According to r²SCAN, InP: the InP(110) surface with 2 O, 1 Si and 2 H added, structure c3f588 has a net change in energy since the start of -4.21 eV.

At the PBEsol level, Ge: germanium with 3 O added, structure 2ed57c shows a net change in energy since the start of 0.00 eV.

According to r²SCAN, HfO2: monoclinic HfO2 with 1 Mg and 1 O added, in charge state +2, structure e8fab4 has a net change in energy since the start of 0.06 eV.

At the PBEsol level, SiC: 4H-SiC with 1 C, 1 O and 1 P added, in charge state −1, structure c2fffb shows a net change in energy since the start of 0.85 eV.

At the PBEsol level, bulk Si + 3 H (config. 963356) shows a net change in energy since the start of -0.26 eV.

At the PBEsol level, Al2O3: the α-Al2O3(0001) surface with 2 F and 2 H added, structure 6f907d shows a net change in energy since the start of -0.32 eV.

According to PBEsol, AlN: AlN with 1 C and 3 O added, and 1 Al and 2 N removed, in charge state −1, structure d1e511 has a net change in energy since the start of -2.61 eV.

According to PBEsol, InSe: monolayer InSe with 3 S added and 1 Se removed, structure 594dd7 has a net change in energy since the start of 0.01 eV.

According to PBEsol, SiO2: α-quartz with 1 B and 2 N added, and 1 O and 1 Si removed, structure 9ff429 has a net change in energy since the start of -1.75 eV.

At the PBEsol level, MgO: MgO with 1 C and 2 H added, and 1 Mg removed, in charge state +2, structure 1e536a shows a net change in energy since the start of -5.38 eV.

At the PBEsol level, C: diamond with 4 H added, in charge state −1, structure 3a6ad1 shows a net change in energy since the start of -5.35 eV.

According to r²SCAN, BN: monolayer hexagonal BN with 3 Si added, structure 939117 has a net change in energy since the start of -7.69 eV.